Simulation summary

Compound & Symmetry & Case & Method & Remark & Substitution energy [eV] \\
\hline
Sr3SbO6 & R-3, #148 & point defect Y_Sr (site 1 of 2), 1/12 substitution & AM05 & doubtful: it includes the strain energy of another functional's geometry & -4.39 \\
InGaN2 & Cm & O substituting for N (site 8 of 8), 1 in 16 & r²SCAN+rVV10 & - & -1.61 \\